First-principles data

Calculations on Rb3CuZrS4 (space group C2) with DFT-r2SCAN yield an atomic volume of 30.8 Å³ per atom.